DFT results

Compound  Symmetry  Theory  Remark  Mixing energy relative to Ge5Si2C5 and Ge5Sn2C5 in the Pm structure [meV per atom]
Ge5SnSiC5  #6  DFT (PBEsol)  doubtful: the cell and its end members may not have kept one structure  87.73